First-principles data

| crystal | symmetry | case | method | result |
|---|---|---|---|---|
| Si6GeSn5 | P3m1 | -3% biaxial strain in the (0001) plane, other dimensions held | PBEsol | energy relative to the unstrained cell 24.69 meV/atom; mean in-plane stress, positive in tension -5.218 GPa |
| SnGeN₂ | Ima2, #46 | - | vdW-DF-C09 | volume 14.2 Å³ per atom |